First-principles data

Crystal; Case; Method; Remark; Saturation coverage (until sites run out or further molecules gain over 2.0 eV less than the first) [molecules per nm²]
clean tungsten (110) surface; inhibitor layer of benzaldehyde (bound by benzaldehyde → C7H5O* + ½ H2), 1.48 nm² cell; rev-vdW-DF2//r²SCAN+rVV10; r2SCAN+rVV10 missed its lab check on layers' densities and losses; 2.0